{"formula": "L12 ScAl₃", "xc": "r2SCAN meta-GGA", "ρ [g/cm^3]": 3.06, "formation energy ΔEcp relative to the most competing phases [meV/atom]": -83, "energy of cohesion [eV/atom]": 4.18, "electronic DOS g(EF) [per eV per atom]": 0.30, "lab value": "density 3.032 g/cm³ (X-ray density)"}
{"formula": "ZnPdF6", "sg": "R-3", "xc": "r2SCAN meta-GGA", "ρ [g/cm^3]": 4.91, "formation energy ΔEcp relative to the most competing phases [meV/atom]": -79, "energy of cohesion [eV/atom]": 3.26, "lab value": "density 4.9 g/cm³ (LiSbF6 type, X-ray)"}
{"formula": "BaLaCuTe₃", "sg": "#62", "xc": "r2SCAN meta-GGA", "ρ [g/cm^3]": 5.88, "formation energy ΔEcp relative to the most competing phases [meV/atom]": -17, "energy of cohesion [eV/atom]": 4.32}
{"formula": "CaLa₂CoO₆", "sg": "#14", "xc": "r2SCAN+U", "ρ [g/cm^3]": 6.10, "formation energy ΔEcp relative to the most competing phases [meV/atom]": 36}
{"formula": "MgPd7Au4", "sg": "P4/mmm", "xc": "r2SCAN meta-GGA", "ρ [g/cm^3]": 13.59, "energy of cohesion [eV/atom]": 3.87, "electronic DOS g(EF) [per eV per atom]": 0.75}
{"formula": "RbInTe₂", "sg": "#140", "xc": "r2SCAN+rVV10", "ρ [g/cm^3]": 5.27, "formation energy ΔEcp relative to the most competing phases [meV/atom]": -83, "energy of cohesion [eV/atom]": 3.02}
{"formula": "Sr2Ga", "sg": "Pnma", "xc": "r2SCAN+rVV10", "ρ [g/cm^3]": 3.85, "formation energy ΔEcp relative to the most competing phases [meV/atom]": 31, "energy of cohesion [eV/atom]": 2.62, "electronic DOS g(EF) [per eV per atom]": 0.50}
{"formula": "SrZn", "sg": "#62", "xc": "r2SCAN+rVV10", "ρ [g/cm^3]": 4.12, "energy of cohesion [eV/atom]": 2.00, "electronic DOS g(EF) [per eV per atom]": 0.783}
{"formula": "Pb₂ZrS₄", "sg": "#55", "xc": "r2SCAN+rVV10", "ρ [g/cm^3]": 6.09, "formation energy ΔEcp relative to the most competing phases [meV/atom]": 24, "energy of cohesion [eV/atom]": 4.62}
{"formula": "Ac3Pt7Cu2", "sg": "R-3m", "xc": "r2SCAN meta-GGA", "ρ [g/cm^3]": 15.43, "formation energy ΔEcp relative to the most competing phases [meV/atom]": 24, "energy of cohesion [eV/atom]": 5.76, "electronic DOS g(EF) [per eV per atom]": 0.47}
{"formula": "Zn₄BeS₅", "sg": "#119", "xc": "r2SCAN+rVV10", "ρ [g/cm^3]": 3.90, "formation energy ΔEcp relative to the most competing phases [meV/atom]": 20, "energy of cohesion [eV/atom]": 3.59}
{"formula": "Ru₃Rh", "sg": "#194", "xc": "r2SCAN meta-GGA", "ρ [g/cm^3]": 12.46, "formation energy ΔEcp relative to the most competing phases [meV/atom]": 12, "energy of cohesion [eV/atom]": 6.08, "electronic DOS g(EF) [per eV per atom]": 0.85}
{"formula": "Y₄MgCo", "sg": "#216", "xc": "r2SCAN meta-GGA", "ρ [g/cm^3]": 4.58, "formation energy ΔEcp relative to the most competing phases [meV/atom]": 19, "energy of cohesion [eV/atom]": 3.88, "electronic DOS g(EF) [per eV per atom]": 0.85}
{"formula": "PaSc₃Pd₁₂", "sg": "#229", "xc": "r2SCAN meta-GGA", "ρ [g/cm^3]": 10.60, "formation energy ΔEcp relative to the most competing phases [meV/atom]": -35, "energy of cohesion [eV/atom]": 5.14, "electronic DOS g(EF) [per eV per atom]": 0.14}
{"formula": "Ho₅NiPb₃", "sg": "#193", "xc": "DFT (PBEsol)", "ρ [g/cm^3]": 10.90, "formation energy ΔEcp relative to the most competing phases [meV/atom]": 9, "electronic DOS g(EF) [per eV per atom]": 0.82}
{"formula": "Ag₃Al₅", "sg": "#160", "xc": "r2SCAN meta-GGA", "ρ [g/cm^3]": 5.80, "formation energy ΔEcp relative to the most competing phases [meV/atom]": 15, "energy of cohesion [eV/atom]": 3.34, "electronic DOS g(EF) [per eV per atom]": 0.27}
{"formula": "half-Heusler YNiBi", "sg": "#216", "xc": "r2SCAN+rVV10", "ρ [g/cm^3]": 8.95, "formation energy ΔEcp relative to the most competing phases [meV/atom]": -6, "energy of cohesion [eV/atom]": 4.70}
{"formula": "CuBe₂GaTe₄", "sg": "#121", "xc": "r2SCAN meta-GGA", "ρ [g/cm^3]": 5.51, "formation energy ΔEcp relative to the most competing phases [meV/atom]": 19, "energy of cohesion [eV/atom]": 3.31}
{"formula": "Nd₂Cu₂Cd", "sg": "#65", "xc": "DFT (PBEsol)", "ρ [g/cm^3]": 7.96, "electronic DOS g(EF) [per eV per atom]": 0.82}
{"formula": "Sc₃GaS", "sg": "#62", "xc": "r2SCAN meta-GGA", "ρ [g/cm^3]": 3.96, "formation energy ΔEcp relative to the most competing phases [meV/atom]": 24, "energy of cohesion [eV/atom]": 4.73, "electronic DOS g(EF) [per eV per atom]": 0.51}
{"formula": "PrCrB₄", "sg": "#55", "xc": "r2SCAN meta-GGA", "ρ [g/cm^3]": 6.09, "formation energy ΔEcp relative to the most competing phases [meV/atom]": -3, "electronic DOS g(EF) [per eV per atom]": 0.06}
{"formula": "Y₄CoCu₃", "sg": "#6", "xc": "r2SCAN meta-GGA", "ρ [g/cm^3]": 5.92, "formation energy ΔEcp relative to the most competing phases [meV/atom]": 25, "energy of cohesion [eV/atom]": 4.30, "electronic DOS g(EF) [per eV per atom]": 0.69}
{"formula": "rocksalt SrS", "xc": "r2SCAN meta-GGA", "ρ [g/cm^3]": 3.60, "formation energy ΔEcp relative to the most competing phases [meV/atom]": -381, "energy of cohesion [eV/atom]": 4.84, "lab value": "density 3.643 g/cm³, cohesive energy 910 kJ/mol, or 4.72 eV per atom (heats of formation)"}
{"formula": "Mg2SnGeN4", "sg": "Pc", "xc": "r2SCAN meta-GGA", "ρ [g/cm^3]": 4.80, "formation energy ΔEcp relative to the most competing phases [meV/atom]": 6, "energy of cohesion [eV/atom]": 4.33}
{"formula": "Li₃CuO₂F₂", "sg": "#65", "xc": "r2SCAN+U+rVV10", "ρ [g/cm^3]": 3.79, "formation energy ΔEcp relative to the most competing phases [meV/atom]": 33}
{"formula": "Mg₁₆ZnAl₁₂", "sg": "#217", "xc": "r2SCAN meta-GGA", "ρ [g/cm^3]": 2.28, "formation energy ΔEcp relative to the most competing phases [meV/atom]": 32, "energy of cohesion [eV/atom]": 2.48, "electronic DOS g(EF) [per eV per atom]": 0.29}
{"formula": "Ta₆SiC₃", "sg": "#11", "xc": "r2SCAN meta-GGA", "ρ [g/cm^3]": 14.09, "formation energy ΔEcp relative to the most competing phases [meV/atom]": 187, "energy of cohesion [eV/atom]": 8.04, "electronic DOS g(EF) [per eV per atom]": 0.37}
{"formula": "PaZnGa", "sg": "#194", "xc": "r2SCAN meta-GGA", "ρ [g/cm^3]": 10.32, "formation energy ΔEcp relative to the most competing phases [meV/atom]": -1, "energy of cohesion [eV/atom]": 3.81, "electronic DOS g(EF) [per eV per atom]": 0.72}
{"formula": "AgPS", "sg": "#62", "xc": "r2SCAN+U", "ρ [g/cm^3]": 4.55, "formation energy ΔEcp relative to the most competing phases [meV/atom]": 35}
{"formula": "FeB", "sg": "#141", "xc": "r2SCAN meta-GGA", "ρ [g/cm^3]": 6.78, "formation energy ΔEcp relative to the most competing phases [meV/atom]": 8, "energy of cohesion [eV/atom]": 5.69, "electronic DOS g(EF) [per eV per atom]": 0.42, "lab value": "FeB (orthorhombic, Pnma): density 6.73 g/cm³"}
{"formula": "Sr₃TaSb₃O", "sg": "#62", "xc": "r2SCAN+rVV10", "ρ [g/cm^3]": 5.31, "formation energy ΔEcp relative to the most competing phases [meV/atom]": 60, "energy of cohesion [eV/atom]": 4.59}
{"formula": "In2V2O7", "sg": "C2/m", "xc": "r2SCAN+U", "ρ [g/cm^3]": 5.01, "formation energy ΔEcp relative to the most competing phases [meV/atom]": 26}